Computed values

La2CuZn (P4/mmm, #123) / DFT-r2SCAN / plasma frequency: 4.28 eV / root-mean-square Fermi velocity: 3.97 ×10⁵ m/s / λ × ρ_0: 12.9 ×10⁻¹⁶ Ω m² / minimum plasma energy ħω_p: 4.23 eV / max. plasma freq.: 4.39 eV / resistivity–mean free path product along the best axis: 12.1 ×10⁻¹⁶ Ω m²
TlSCN (Pbcm) / DFT-r2SCAN / valence-band separation E_v1 − E_v2: 0.64 eV